Computed values

BiO6Sn2Ta (Pmm2, #25) | PBEsol | V/N: 16.4 Å³/atom